First-principles data

greenockite (cadmium sulphide) was studied in AM05, where its bulk elastic modulus equals 59 GPa. As measured, it has a bulk modulus of 59 GPa.